Calculated properties

With HSE06 ΔSCF on r2SCAN geometries, we obtain for an O atom (neighbours In at 2.02 Å (which has 6 O), In at 2.04 Å (5 O), In at 2.18 Å (6 O); 3.59 Å from the defect) at interstitial H (charge -1; as H on metal; nearest metals In at 1.8 Å, In at 2.2 Å, In at 2.8 Å, In at 3.4 Å and In at 3.5 Å) in In2O3 (amorphous) (remark: not checked against measurements; a learned potential made the glass; usually not the lowest form at this charge; without the cell's charged background, about 0.2 eV higher per unit of positive charge) an O 1s core-level binding energy shift relative to the O average in the defect-free film of -0.34 eV.